Relaxed structures from a DFT study of these cases:
- the Zn-Cl pair (Zn on Cu's site and Cl on Cu's site) in Cu (Fm-3m); 108-site supercell
- Zn on Cu's site in Cu (Fm-3m); 108-site supercell
- Cl on Cu's site in Cu (Fm-3m); 108-site supercell

They can include metastable forms, forms that only their symmetry keeps from distorting, and reference structures, such as a clean host or a free molecule. Many lattices were held, and may come from another functional. Learned potentials proposed many of the starting structures, and made any amorphous part.

A supercell with Zn in place of Cu and Cl in place of Cu (1 Cl, 106 Cu and 1 Zn atoms), relaxed in r2SCAN:
108
Lattice="0 0 10.7158 10.7158 0 0 0 10.7158 0" pbc="T T T"
Cu 3.572 0.014 0
Cu 0.058 0.075 0
Zn 7.078 0.066 0
Cu 1.811 1.813 0
Cu 5.314 1.83 0
Cu 8.936 1.807 0
Cu 0.012 3.577 0
Cu 3.562 3.582 0
Cu 7.13 3.572 0
Cu 1.809 5.335 0
Cu 5.331 5.333 0
Cu 8.923 5.326 0
Cu 0.09 7.054 0
Cu 3.567 7.132 0
Cu 7.069 7.086 0
Cl 9.107 8.753 0
Cu 1.818 8.936 0
Cu 5.337 8.923 0
Cu 1.801 0.013 1.795
Cu 5.337 0.008 1.807
Cu 8.933 0.066 1.85
Cu 0.011 1.802 1.799
Cu 3.573 1.794 1.799
Cu 7.136 1.807 1.807
Cu 1.795 3.571 1.799
Cu 5.35 3.571 1.799
Cu 8.93 3.574 1.8
Cu 0.008 5.341 1.802
Cu 3.573 5.349 1.799
Cu 7.131 5.343 1.795
Cu 1.803 7.135 1.802
Cu 5.342 7.133 1.799
Cu 3.57 8.93 1.8
Cu 7.077 8.927 1.85
Cu 8.917 7.075 1.866
Cu 0.069 8.943 1.866
Cu 0.009 0.015 3.589
Cu 3.571 0.009 3.583
Cu 7.137 0.007 3.586
Cu 1.795 1.793 3.581
Cu 5.353 1.791 3.582
Cu 8.932 1.815 3.6
Cu 0.011 3.571 3.581
Cu 3.572 3.571 3.583
Cu 7.134 3.573 3.583
Cu 5.351 5.349 3.581
Cu 8.929 5.336 3.597
Cu 1.793 5.351 3.58
Cu 0.009 7.134 3.589
Cu 3.573 7.133 3.581
Cu 7.129 7.135 3.589
Cu 1.808 8.931 3.597
Cu 5.329 8.927 3.6
Cu 8.925 8.935 3.594
Cu 1.794 0.011 5.358
Cu 5.352 0.008 5.358
Cu 8.93 0.014 5.358
Cu 0.011 1.795 5.358
Cu 3.574 1.794 5.358
Cu 7.136 1.792 5.358
Cu 1.796 3.572 5.358
Cu 5.35 3.57 5.358
Cu 8.932 3.577 5.358
Cu 3.572 5.348 5.358
Cu 7.133 5.35 5.358
Cu 0.01 5.35 5.358
Cu 1.794 7.134 5.358
Cu 5.349 7.133 5.358
Cu 8.927 7.135 5.358
Cu 0.009 8.933 5.358
Cu 3.566 8.928 5.358
Cu 7.13 8.93 5.358
Cu 0.009 0.015 7.127
Cu 3.571 0.009 7.132
Cu 7.137 0.007 7.13
Cu 1.795 1.793 7.135
Cu 5.353 1.791 7.134
Cu 8.932 1.815 7.116
Cu 0.011 3.571 7.134
Cu 3.572 3.571 7.133
Cu 7.134 3.573 7.132
Cu 5.351 5.349 7.135
Cu 8.929 5.336 7.119
Cu 1.793 5.351 7.135
Cu 0.009 7.134 7.127
Cu 3.573 7.133 7.134
Cu 7.129 7.135 7.127
Cu 1.808 8.931 7.119
Cu 5.329 8.927 7.116
Cu 8.925 8.935 7.122
Cu 8.917 7.075 8.849
Cu 0.069 8.943 8.849
Cu 1.801 0.013 8.921
Cu 5.337 0.008 8.909
Cu 8.933 0.066 8.866
Cu 0.011 1.802 8.917
Cu 3.573 1.794 8.917
Cu 7.136 1.807 8.909
Cu 1.795 3.571 8.917
Cu 5.35 3.571 8.917
Cu 8.93 3.574 8.916
Cu 0.008 5.341 8.914
Cu 3.573 5.349 8.917
Cu 7.131 5.343 8.921
Cu 1.803 7.135 8.914
Cu 5.342 7.133 8.917
Cu 3.57 8.93 8.916
Cu 7.077 8.927 8.866

A supercell with Zn in place of Cu and Cl in place of Cu (1 Cl, 106 Cu and 1 Zn atoms), relaxed in r2SCAN:
108
Lattice="0 0 10.7158 10.7158 0 0 0 10.7158 0" pbc="T T T"
Cl 3.561 0 0
Zn 7.157 0 0
Cu 10.696 0 0
Cu 8.942 1.807 0
Cu 1.722 1.852 0
Cu 5.413 1.87 0
Cu 3.568 3.597 0
Cu 7.171 3.6 0
Cu 10.697 3.598 0
Cu 1.774 5.358 0
Cu 5.368 5.358 0
Cu 8.934 5.358 0
Cu 3.568 7.119 0
Cu 7.171 7.116 0
Cu 10.697 7.117 0
Cu 5.413 8.845 0
Cu 1.722 8.864 0
Cu 8.942 8.909 0
Cu 8.942 0 1.807
Cu 7.154 1.805 1.805
Cu 10.707 1.798 1.798
Cu 1.777 3.586 1.797
Cu 5.365 3.59 1.799
Cu 8.932 3.58 1.797
Cu 3.569 5.358 1.8
Cu 7.152 5.358 1.798
Cu 10.709 5.358 1.797
Cu 1.777 7.13 1.797
Cu 5.365 7.126 1.799
Cu 8.932 7.136 1.797
Cu 7.154 8.91 1.805
Cu 10.707 8.918 1.798
Cu 1.722 0 1.852
Cu 5.413 0 1.87
Cu 3.573 1.853 1.853
Cu 3.573 8.863 1.853
Cu 3.568 0 3.597
Cu 7.171 0 3.6
Cu 10.697 0 3.598
Cu 1.777 1.797 3.586
Cu 5.365 1.799 3.59
Cu 8.932 1.797 3.58
Cu 3.569 3.598 3.598
Cu 7.15 3.582 3.582
Cu 10.71 3.579 3.579
Cu 1.774 5.358 3.58
Cu 5.366 5.358 3.582
Cu 8.931 5.358 3.581
Cu 3.569 7.118 3.598
Cu 7.15 7.134 3.582
Cu 10.71 7.137 3.579
Cu 1.777 8.919 3.586
Cu 5.365 8.916 3.59
Cu 8.932 8.918 3.58
Cu 1.774 0 5.358
Cu 5.368 0 5.358
Cu 8.934 0 5.358
Cu 3.569 1.8 5.358
Cu 7.152 1.798 5.358
Cu 10.709 1.797 5.358
Cu 1.774 3.58 5.358
Cu 5.366 3.582 5.358
Cu 8.931 3.581 5.358
Cu 3.568 5.358 5.358
Cu 7.153 5.358 5.358
Cu 10.706 5.358 5.358
Cu 1.774 7.136 5.358
Cu 5.366 7.134 5.358
Cu 8.931 7.134 5.358
Cu 3.569 8.916 5.358
Cu 7.152 8.918 5.358
Cu 10.709 8.919 5.358
Cu 3.568 0 7.119
Cu 7.171 0 7.116
Cu 10.697 0 7.117
Cu 1.777 1.797 7.13
Cu 5.365 1.799 7.126
Cu 8.932 1.797 7.136
Cu 3.569 3.598 7.118
Cu 7.15 3.582 7.134
Cu 10.71 3.579 7.137
Cu 1.774 5.358 7.136
Cu 5.366 5.358 7.134
Cu 8.931 5.358 7.134
Cu 3.569 7.118 7.118
Cu 7.15 7.134 7.134
Cu 10.71 7.137 7.137
Cu 1.777 8.919 7.13
Cu 5.365 8.916 7.126
Cu 8.932 8.918 7.136
Cu 5.413 0 8.845
Cu 1.722 0 8.864
Cu 8.942 0 8.909
Cu 7.154 1.805 8.91
Cu 10.707 1.798 8.918
Cu 3.573 1.853 8.863
Cu 1.777 3.586 8.919
Cu 5.365 3.59 8.916
Cu 8.932 3.58 8.918
Cu 3.569 5.358 8.916
Cu 7.152 5.358 8.918
Cu 10.709 5.358 8.919
Cu 1.777 7.13 8.919
Cu 5.365 7.126 8.916
Cu 8.932 7.136 8.918
Cu 3.573 8.863 8.863
Cu 7.154 8.91 8.91
Cu 10.707 8.918 8.918

A supercell with Zn in place of Cu and Cl in place of Cu (1 Cl, 106 Cu and 1 Zn atoms), relaxed in r2SCAN:
108
Lattice="0 0 10.7158 10.7158 0 0 0 10.7158 0" pbc="T T T"
Cu 1.81 1.787 0.025
Cu 5.325 1.799 0.024
Cu 8.942 1.798 0.022
Cu 0.013 3.585 0.013
Cu 3.568 3.585 0.007
Cu 7.135 3.584 0.013
Cu 1.792 5.364 0.007
Cu 5.349 5.364 0.007
Cu 8.931 5.382 0.025
Cu 0.013 7.14 0.007
Cu 3.568 7.14 0.008
Cu 7.134 7.142 0.007
Cu 1.792 8.921 0.007
Cu 5.342 8.914 0.005
Cu 8.943 8.897 0.024
Cu 0.012 10.707 0.013
Cu 3.57 10.706 0.007
Zn 7.136 10.708 0.008
Cu 0.014 1.788 1.79
Cu 3.569 1.788 1.789
Cu 7.133 1.799 1.799
Cu 1.792 3.583 1.788
Cu 5.349 3.584 1.789
Cu 8.932 3.586 1.79
Cu 0.011 5.364 1.788
Cu 3.57 5.366 1.787
Cu 7.134 5.365 1.788
Cu 1.794 7.142 1.787
Cu 5.347 7.142 1.788
Cu 8.932 7.141 1.789
Cu 0.012 8.921 1.789
Cu 3.57 8.919 1.788
Cu 7.135 8.913 1.795
Cu 1.793 10.706 1.788
Cu 5.341 10.707 1.795
Cu 8.943 10.705 1.799
Cu 1.809 1.787 3.551
Cu 5.332 1.789 3.551
Cu 8.933 1.789 3.554
Cu 0.01 3.582 3.562
Cu 3.57 3.583 3.566
Cu 7.134 3.585 3.564
Cu 1.792 5.364 3.567
Cu 5.35 5.364 3.567
Cu 8.931 5.381 3.551
Cu 0.011 7.142 3.566
Cu 3.57 7.142 3.565
Cu 7.134 7.141 3.568
Cu 1.792 8.922 3.567
Cu 5.349 8.921 3.567
Cu 8.932 8.904 3.551
Cu 0.013 10.706 3.564
Cu 3.569 10.706 3.568
Cu 7.136 10.707 3.563
Cu 0.065 1.787 5.294
Cu 3.57 1.787 5.347
Cu 7.079 1.788 5.293
Cu 1.798 3.581 5.349
Cu 5.343 3.583 5.348
Cu 8.931 3.637 5.294
Cu 0.009 5.37 5.349
Cu 3.57 5.365 5.348
Cu 7.135 5.371 5.349
Cu 1.793 7.142 5.348
Cu 5.35 7.142 5.348
Cu 8.931 7.142 5.347
Cu 0.011 8.915 5.348
Cu 3.57 8.922 5.348
Cu 7.134 8.915 5.348
Cu 1.799 10.707 5.349
Cu 5.343 10.706 5.348
Cu 8.932 10.651 5.293
Cu 1.806 1.787 7.142
Cu 5.334 1.789 7.141
Cl 8.927 1.783 7.143
Cu 0.063 3.635 7.144
Cu 3.57 3.585 7.142
Cu 7.078 3.64 7.139
Cu 1.808 5.38 7.143
Cu 5.332 5.381 7.142
Cu 8.931 5.378 7.142
Cu 0.013 7.142 7.142
Cu 3.57 7.142 7.141
Cu 7.132 7.14 7.14
Cu 1.809 8.904 7.142
Cu 5.331 8.903 7.142
Cu 8.932 8.906 7.141
Cu 0.068 10.65 7.139
Cu 3.568 10.704 7.14
Cu 7.079 10.65 7.141
Cu 3.569 1.788 8.939
Cu 1.799 3.582 8.938
Cu 5.341 3.585 8.937
Cu 0.01 5.371 8.938
Cu 3.57 5.365 8.938
Cu 7.135 5.371 8.937
Cu 1.793 7.142 8.938
Cu 5.348 7.141 8.937
Cu 8.932 7.141 8.939
Cu 0.014 8.913 8.937
Cu 3.569 8.92 8.937
Cu 7.135 8.905 8.926
Cu 1.799 10.707 8.937
Cu 5.333 10.707 8.926
Cu 0.069 1.789 8.995
Cu 7.077 1.804 8.981
Cu 8.933 3.641 8.995
Cu 8.948 10.649 8.981

A supercell with Zn in place of Cu and Cl in place of Cu (1 Cl, 106 Cu and 1 Zn atoms), relaxed in r2SCAN:
108
Lattice="0 0 10.7158 10.7158 0 0 0 10.7158 0" pbc="T T T"
Cu 0.001 0.018 0
Cu 3.592 0.024 0
Zn 7.122 0.022 0
Cu 1.797 1.788 0
Cu 5.346 1.798 0
Cu 8.931 1.799 0
Cu 0.003 3.554 0
Cu 3.591 3.553 0
Cu 7.119 3.552 0
Cu 1.853 5.291 0
Cu 5.356 5.347 0
Cu 8.864 5.294 0
Cl 0.033 7.111 0
Cu 3.59 7.141 0
Cu 7.125 7.142 0
Cu 5.345 8.929 0
Cu 1.849 8.995 0
Cu 8.882 8.978 0
Cu 1.795 0.013 1.797
Cu 5.348 0.005 1.807
Cu 8.934 0.011 1.806
Cu 0.002 1.789 1.8
Cu 3.577 1.788 1.798
Cu 7.139 1.795 1.807
Cu 1.795 3.56 1.797
Cu 5.356 3.567 1.798
Cu 8.923 3.562 1.797
Cu 3.583 5.349 1.797
Cu 7.131 5.349 1.797
Cu 5.355 7.142 1.8
Cu 3.582 8.937 1.797
Cu 7.133 8.926 1.806
Cu 10.715 5.294 1.855
Cu 1.85 7.145 1.855
Cu 8.867 7.143 1.853
Cu 0.001 8.992 1.853
Cu 0.004 0.025 3.599
Cu 3.575 0.007 3.582
Cu 7.138 0.006 3.581
Cu 1.796 1.787 3.58
Cu 5.356 1.788 3.582
Cu 8.922 1.788 3.581
Cu 0.001 3.551 3.597
Cu 3.577 3.567 3.58
Cu 7.137 3.569 3.582
Cu 1.795 5.349 3.586
Cu 5.356 5.348 3.58
Cu 8.92 5.35 3.586
Cu 0 7.144 3.594
Cu 3.593 7.143 3.597
Cu 7.119 7.14 3.599
Cu 1.794 8.94 3.586
Cu 5.356 8.937 3.581
Cu 8.923 8.936 3.588
Cu 1.796 0.008 5.358
Cu 5.356 0.009 5.358
Cu 8.922 0.007 5.358
Cu 0.001 1.789 5.358
Cu 3.579 1.788 5.358
Cu 7.135 1.787 5.358
Cu 1.795 3.566 5.358
Cu 5.356 3.565 5.358
Cu 8.921 3.567 5.358
Cu 0 5.347 5.358
Cu 3.578 5.348 5.358
Cu 7.136 5.348 5.358
Cu 1.797 7.144 5.358
Cu 5.355 7.143 5.358
Cu 8.919 7.143 5.358
Cu 0.001 8.941 5.358
Cu 3.577 8.939 5.358
Cu 7.137 8.938 5.358
Cu 0.004 0.025 7.116
Cu 3.575 0.007 7.134
Cu 7.138 0.006 7.135
Cu 1.796 1.787 7.136
Cu 5.356 1.788 7.133
Cu 8.922 1.788 7.134
Cu 0.001 3.551 7.119
Cu 3.577 3.567 7.136
Cu 7.137 3.569 7.134
Cu 1.795 5.349 7.13
Cu 5.356 5.348 7.136
Cu 8.92 5.35 7.129
Cu 0 7.144 7.122
Cu 3.593 7.143 7.119
Cu 7.119 7.14 7.116
Cu 1.794 8.94 7.129
Cu 5.356 8.937 7.134
Cu 8.923 8.936 7.127
Cu 1.795 0.013 8.918
Cu 5.348 0.005 8.909
Cu 8.934 0.011 8.91
Cu 0.002 1.789 8.916
Cu 3.577 1.788 8.918
Cu 7.139 1.795 8.909
Cu 1.795 3.56 8.919
Cu 5.356 3.567 8.918
Cu 8.923 3.562 8.919
Cu 3.583 5.349 8.919
Cu 7.131 5.349 8.918
Cu 10.715 5.294 8.861
Cu 1.85 7.145 8.861
Cu 5.355 7.142 8.916
Cu 8.867 7.143 8.863
Cu 3.582 8.937 8.919
Cu 7.133 8.926 8.91
Cu 0.001 8.992 8.863
